* tetragonal barium titanium oxide, substitutional Cu impurity at the Ti site: r2SCAN with HSE06 band edges (remark: further charges may be stable; By its imaginary polar vibration the perfect crystal would distort at 0 K, and these numbers are for the undistorted form) transition level above valence band (-1/-2) 1.18 eV, transition level below conduction band (-1/-2) 2.14 eV, transition level above valence band (-2/-3) 2.59 eV, transition level below conduction band (-2/-3) 0.72 eV
* (001)-oriented Fe5B2 surface (Cmmm), half a layer of Fe termination above Fe2B2: r2SCAN meta-GGA work function 3.8 eV